formula, case, method, remark, "C 1s binding energy (referenced to the vacuum level of the adsorbate-free surface, calibrated to one measured line) [eV]"
low-cristobalite SiO2 (101) facet terminated by single silanols at 4.9/nm², "C atom (in a molecule with no bond to the surface; bonded to 2 H and 2 C; one of 2 alike) of intact adsorbed (benzene)(1,3-cyclohexadiene)ruthenium, θ = 0.61 nm⁻²", r2SCAN ΔSCF on r2SCAN+rVV10 geometries, "its lab check passed, but had no case like this", 289.99